Computed values

We ran r2SCAN + one-dimensional multiphonon theory with HSE06 coupling on the point defect Ir_Ga in monoclinic Ga₂O₃ (Ga site, CN = 6 (O), d_avg = 2.00 Å, M = 1 μB (q = +1), 0 μB (q = 0)) (remark: the host also self-traps holes; such values missed their lab check badly, and real capture can be far faster) and found that its direct multiphonon capture cross-section at 300 K (hole capture at charge 0) is 2.3e-18 cm². We ran DD-r2SCAN + one-dimensional multiphonon theory with HSE06 coupling on the (P_Si + V_C) complex in 4H-SiC (No. 186) (kk configuration on the C and Si sublattices, M = 1 μ_B (q = +2) and 0 μ_B (q = +1), metastable structure at q = +1) (remark: other routes probably dominate; such values missed their lab check badly, and real capture can be far faster) and found that its direct multiphonon capture cross-section at 300 K (hole capture at charge +1) is 1.3e-23 cm².